Within r²SCAN, AgGeIO6 (P-31c) is found to have a nearest neighbours (I–O) of 1.90 Å, a nearest neighbours (Ge–O) of 1.91 Å and a nearest neighbours (Ag–O) of 2.47 Å.

Within r2SCAN+rVV10, TbNaFr<sub>2</sub>I<sub>6</sub> (Fm-3m, #225) is found to have a nearest neighbours (Tb–I) of 3.00 Å, a nearest neighbours (Na–I) of 3.07 Å and a nearest neighbours (Fr–I) of 4.29 Å.